{"formula": "WC-type NbN", "sg": "P-6m2", "case": "Ru substituting for Nb, 1 in 18", "xc": "r2SCAN+SOC", "substitution energy [eV]": 3.85}
{"formula": "epsilon-TaN", "sg": "P-62m", "case": "Ni_Ta center (6-fold site), 1 in 18", "xc": "r2SCAN", "substitution energy [eV]": 3.90}
{"formula": "T′-La2CuO4", "case": "Nb_La center, 1 in 10", "xc": "HSE06", "substitution energy [eV]": 0.04}
{"formula": "Hg6SSe5", "sg": "C2", "case": "Sb_Se center (site 2 of 3), 1 in 15", "xc": "r2SCAN+rVV10", "remark": "doubtful: it includes the strain energy of another functional's geometry", "substitution energy [eV]": 1.32}
{"formula": "Ti8Ta2Rh", "sg": "P-1", "case": "Mn_Ti center (next to 1 Rh, 1 Ta and 9 Ti), 1 in 24", "xc": "r2SCAN+rVV10", "remark": "doubtful: it includes the strain energy of another functional's geometry", "substitution energy [eV]": 0.21}
{"formula": "In2Ga2As3Sb", "sg": "Fmm2", "case": "Si_Sb center, 1 in 4", "xc": "LDA", "remark": "doubtful: it includes the strain energy of another functional's geometry", "substitution energy [eV]": 0.94}
{"formula": "TaSn4Se10", "sg": "P-3m1", "case": "Te_Se center (site 2 of 5), 1 in 30", "xc": "optB88-vdW", "remark": "doubtful: it includes the strain energy of another functional's geometry", "substitution energy [eV]": 0.52}
{"formula": "Sr5Sn3", "sg": "Fmmm", "case": "As_Sn center (8-fold site), 1 in 12", "xc": "PET-OMat-S+D3(BJ) (machine-learned potential)", "substitution energy [eV]": -0.53}